Calculated properties

orthorhombic YIn2N3 [Cmc21, #36] by HSE06 with spin-orbit coupling where it matters, at 300 K -> HSE06 hole DOS mass 6.41 mₑ
MgB4 [Pnma] by r²SCAN -> electronic dielectric permittivity εel (r2SCAN meta-GGA) 10.56
monoclinic Zn2SiS2 [Cm, #8] by r²SCAN -> ρ 3.75 g/cm^3, decomposition energy (negative if stable) 49 meV per atom, cohesive energy of the solid 3.44 eV per atom
KBaCdGaTe4 [C2/c], temperature: 300 by Boltzmann equation in PET-MAD, on a structure that the potential relaxed and DFT didn't -> average phonon thermal conductivity at 300 K from Boltzmann transport with an ML potential 0.33 W m⁻¹ K⁻¹, largest principal value of the lattice thermal conductivity tensor at 300 K (machine learning interatomic potential, phonon BTE) 0.37 W m⁻¹ K⁻¹, min. principal κL (300 K, BTE, MLIP) 0.29 W m⁻¹ K⁻¹, lattice thermal conductivity anisotropy ratio κ_max/κ_min at 300 K (BTE, machine-learned potential) 1.31, average isotopically pure lattice thermal conductivity at 300 K (BTE, machine-learning potential) 0.33 W m⁻¹ K⁻¹, mode-averaged relative phonon linewidth ⟨Γ/ω⟩ (MLFF + BTE, 300 K) 6.68 %